Task: estimate the HSE06 result for SrMg3PbN4 (P1, triclinic) (P1 configuration, 46% heteroatomic pairs) (remark: doubtful: a label or description may not fit the structure that was computed).
Answer: total energy minus that of the Cm configuration in which 46% of pairs are unlike 8.183 meV atom⁻¹